Simulation summary

The recoil ejection of TiF from the surface of (100) surface of TiN, initially bare, with 2.8 fluorine atoms added per square nanometer (kick along the outward normal to the group TiF as a whole, which has 5 Ti-N bonds to the surface and whose Ti lies 1.82 Å below the highest atom, 0.71 nm² cell at 0 K, one trajectory after a recoil of 8.526 eV) was studied in r²SCAN molecular dynamics, where its TiF kinetic energy perpendicular to the surface at 10.35 fs equals 7.77 eV, its TiF kinetic energy perpendicular to the surface at 22.29 fs equals 5.83 eV, its TiF kinetic energy perpendicular to the surface at 35.94 fs equals 3.57 eV, its TiF kinetic energy perpendicular to the surface at 55.16 fs equals 1.88 eV, its TiF kinetic energy perpendicular to the surface at 77.61 fs equals 1.13 eV and its TiF kinetic energy perpendicular to the surface at 111.3 fs equals 0.60 eV.